Calculated properties

Compound  Symmetry  System  Theory  Vacuum work function [eV]
chromium gallium boride (CrGaB)  Cmcm, no. 63  (010) face  r²SCAN  4.45
C<sub>4</sub>OZr<sub>5</sub>  R-3m, no. 166  (0001) face  r²SCAN  4.02